1. BaSrSn2F12 (R-3m): DFT-r2SCAN (remark: doubtful: the cell and its end members may not have kept one structure) mixing energy relative to BaSnF6 and SrSnF6 in the R-3m structure -0.427 meV/atom